DFT results

Task: estimate the r²SCAN+rVV10 result for beta-K2SO4-type ZnCs2Cl4.
Answer: formation energy from the elements -2.04 eV per atom
Measurements on it find a formation enthalpy of -1340.5 kJ/mol (298.2 K, solution calorimetry).